Calculations on tetragonal TaRu5Al4 (P4/mmm) with PET-OMat-S (machine-learned potential) yield an enthalpy of formation of -0.63 eV atom⁻¹.
Calculations on orthorhombic GaAl2P2As (Imm2) with r2SCAN yield an enthalpy of formation of -0.63 eV atom⁻¹.
With rVV10, we obtain for hexagonal LuHBr2 (P6_3/mmc) an enthalpy of formation of -1.65 eV atom⁻¹.
With rVV10, we obtain for monoclinic ordered Al0.25In0.75Se2 (Cm) an enthalpy of formation of -0.39 eV atom⁻¹.
Calculations on Ba2CaRuO6 (I4/m) with mBEEF (remark: not the ground state) yield an enthalpy of formation of -2.45 eV atom⁻¹.
With rSCAN, we obtain for cubic YZrIn4 (F-43m) (remark: doubtful: it includes the strain energy of another functional's geometry) an enthalpy of formation of -0.30 eV atom⁻¹.
With TM, we obtain for cubic CdY3N (Pm-3m) an enthalpy of formation of -0.93 eV atom⁻¹.
With SCAN, we obtain for InGa3P2Sb2 (C2) (remark: doubtful: it includes the strain energy of another functional's geometry) an enthalpy of formation of -0.25 eV atom⁻¹.
Calculations on orthorhombic ordered HgS0.25Se0.25Te0.5 (Amm2) with LDA yield an enthalpy of formation of -0.15 eV atom⁻¹.
Calculations on rhombohedral Au2LiZn4 (R-3m) with r2SCAN yield an enthalpy of formation of -0.30 eV atom⁻¹.
Calculations on MgCu2Zn (Fm-3m) with PET-OMAD-S (machine-learned potential) yield an enthalpy of formation of -0.09 eV atom⁻¹.
Calculations on BaZn3 (P4/mmm) with HSE06 (remark: doubtful: it includes the strain energy of another functional's geometry) yield an enthalpy of formation of 0.06 eV atom⁻¹.
Calculations on tetragonal BaCdAl (I4/mmm) with r2SCAN+SOC yield an enthalpy of formation of -0.25 eV atom⁻¹.
Calculations on PdAg3 (Pm-3m) with RPA@r2SCAN yield an enthalpy of formation of -0.07 eV atom⁻¹.
With optB86b-vdW, we obtain for orthorhombic W2Ru3PtNi2 (Fmmm) (remark: doubtful: it includes the strain energy of another functional's geometry) an enthalpy of formation of -0.06 eV atom⁻¹.
Calculations on monoclinic YInSc2Al2N6 (Cm) with HSE06 yield an enthalpy of formation of -1.25 eV atom⁻¹.
With MACE-MPA-0 (machine-learned potential), we obtain for delafossite YCuO2 (R-3m) an enthalpy of formation of -2.50 eV atom⁻¹.
With PET-MAD-S 1.6+D3(BJ) (machine-learned potential), we obtain for Al7As3Sb4 (R3m) an enthalpy of formation of -0.35 eV atom⁻¹.
Calculations on YTiSb (P4/nmm) with PET-MAD-S 1.6 (machine-learned potential) yield an enthalpy of formation of -0.90 eV atom⁻¹.
With PBEsol, we obtain for tetragonal ScZrTe (P4/nmm) an enthalpy of formation of -0.82 eV atom⁻¹.
Calculations on trigonal MoNb3C2N2 (P3m1) with r2SCAN+SOC yield an enthalpy of formation of -0.75 eV atom⁻¹.
With vdW-DF-cx, we obtain for orthorhombic TiMoP (Pmmn) (remark: doubtful: it includes the strain energy of another functional's geometry) an enthalpy of formation of -0.80 eV atom⁻¹.
With r2SCAN, we obtain for monoclinic ordered W0.75Mo0.25SO (Pm) (remark: doubtful: it includes the strain energy of another functional's geometry) an enthalpy of formation of -1.44 eV atom⁻¹.
Calculations on monoclinic ordered ZnSnP1.5Sb0.5 (C2) with SevenNet-0 (machine-learned potential) yield an enthalpy of formation of -0.16 eV atom⁻¹.
With optB88-vdW, we obtain for tetragonal AgSc4Zr (P4/mmm) an enthalpy of formation of -0.07 eV atom⁻¹.
With LDA, we obtain for monoclinic AsP5 (Cm) (remark: doubtful: it relaxed to a cell whose proportions differ from the given one's by over 8%) an enthalpy of formation of 0.04 eV atom⁻¹.
With TM, we obtain for tetragonal Mg6In2O (P4/mmm) an enthalpy of formation of -0.58 eV atom⁻¹.
Calculations on monoclinic Ba2BiTaO6 with r2SCAN yield an enthalpy of formation of -2.77 eV atom⁻¹.
Calculations on monoclinic Ag2PbCl4 (C2/m) with rev-vdW-DF2 (remark: doubtful: it includes the strain energy of another functional's geometry) yield an enthalpy of formation of -0.84 eV atom⁻¹.
Calculations on tetragonal LiZnNO4 (I-4) with MS-PBEl yield an enthalpy of formation of -0.77 eV atom⁻¹.
Calculations on orthorhombic AgAuCuSbTe4 (P222) with LDA (remark: doubtful: it includes the strain energy of another functional's geometry) yield an enthalpy of formation of 0.06 eV atom⁻¹.
Calculations on YSc5AlN7 (R3m) with vdW-DF-cx (remark: doubtful: it includes the strain energy of another functional's geometry) yield an enthalpy of formation of -1.96 eV atom⁻¹.